r2SCAN+D3(BJ) run on C₂Cl₁₆Si₆ (space group P-1) (remark: doubtful) finished: conduction-band effective mass = 1.39 m0
r2SCAN+rVV10 run on Li2Ba7Cd2P12O40 (space group P-1) finished: conduction-band effective mass = 0.83 m0
HSE06+D3(BJ) run on C6H18B3Cl6N3Pb3 (space group R3c) finished: conduction-band effective mass = 1.03 m0
r²SCAN run on cadmium sulphide (space group R3m) finished: conduction-band effective mass = 0.16 m0 [expt.: CdS (P63mc): electron mass 0.2 m_e (0 K)]
r²SCAN run on Ca₃AsClBr₂ (space group P4/mmm) finished: conduction-band effective mass = 0.42 m0
TASK run on NaHgSe (space group C2/m) finished: conduction-band effective mass = 0.37 m0
r²SCAN run on rhombohedral aluminum carbide, +3.6% shear strain between [1-100] and [11-20] (remark: doubtful) finished: conduction-band effective mass = 0.34 m0
PBEsol run on Cs₂PbZn₂S₄ (space group C2/m) finished: conduction-band effective mass = 0.47 m0
PBEsol+D3 run on C5H5NO3S (space group P21/c) finished: conduction-band effective mass = 2.41 m0
SCAN run on C₁₀H₁₀O₄S₂ (space group P-1), at 2 GPa finished: conduction-band effective mass = 1.46 m0
PBEsol run on KNiO₆I (space group P312) (remark: doubtful: two programs disagree under PBEsol) finished: conduction-band effective mass = 3.47 m0
PBEsol run on Y₆WS₁₂ (space group R-3) finished: conduction-band effective mass = 0.69 m0
r²SCAN run on BaLi4Sb2 (space group R-3m) finished: conduction-band effective mass = 0.41 m0
r²SCAN run on SnB₂O₃F₂ (space group P31m) finished: conduction-band effective mass = 1.11 m0
PBEsol run on MgCd3Te4 (space group P-4m2) finished: conduction-band effective mass = 0.09 m0
HSE06 run on scandium(III) sulfide (space group Fddd), +1.6% uniaxial strain along [001] (remark: doubtful) finished: conduction-band effective mass = 0.46 m0